[DFT (PBEsol)] CrMnSTe (space group P3m1): magnetic moment = 0.2 μB per atom
[DFT (PBE)] GeSi4C5 (space group R3m): calculated smallest direct gap = 3.377 eV
[DFT (PBE)] NbSiC2 (space group P63mc): formation energy = 0.1 eV per atom
[PET-MAD-S 1.6 (machine-learned potential)] B2 TiRu: shear modulus (Hill average) = 102.9 GPa, Young's modulus (Hill average) = 256.1 GPa, elastic constant C11 = 390.6 GPa, elastic constant C12 = 55.44 GPa, elastic constant C44 = 73.41 GPa
[DFT (PBEsol)] TaO2F (space group P42/mmc), biaxially strained by -0.8% in the (100) plane: energy relative to the unstrained cell = 3.945 meV/atom, mean in-plane stress, positive in tension = -4.855 GPa
[DFT (PBE)] HInO2 (space group Pmn21), biaxially strained by -1.2% in the (001) plane: energy relative to the unstrained cell = 2.203 meV/atom, mean in-plane stress, positive in tension = -2.625 GPa
[TASK] 4H-SiC (space group P63mc), (0001)-plane biaxial strain: +3%, cell clamped out of plane: hole mass (harmonic mean over directions) = 0.472 m_e; vs observed: unstrained SiC (4H, P63mc): hole mass 1 m_e (density-of-states)
[DFT (PBEsol)] SnGa2O4 (space group Ama2), strained +2.25% in shear between [001] and [100]: calculated band gap = 2.9 eV
[PBE+U] LiCuFeF6 (space group P42nm): formation energy = -2.5 eV per atom
[DFT-LDA] Al4P3As (space group I-42m): formation energy = -0.6 eV per atom
[MACE-MPA-0 (machine-learned potential)] LiAg2 (space group Fd-3m), biaxially strained by +2% in the (001) plane: energy relative to the unstrained cell = 2.637 meV/atom, mean in-plane stress, positive in tension = 0.993 GPa
[DFT (PBE)] TiNbB2 (space group P4/mmm): bulk modulus = 205 GPa